CaF2-type nickel disilicide, gold-for-nickel substitution (AuNi), 1 of 8 replaced by DFT (LDA) → lattice constant a 5.443 Å, mean distance from the doped site to its 8 nearest neighbours 2.496 Å, change in volume per atom 4.809 %
F4NiPt [Cmmm], iron-for-nickel substitution (FeNi), 1 of 4 replaced by DFT-PBEsol → lattice constant a 6.917 Å, lattice constant b 7.157 Å, lattice constant c 3.090 Å, mean distance from the doped site to its 6 nearest neighbours 1.993 Å, change in volume per atom 1.244 %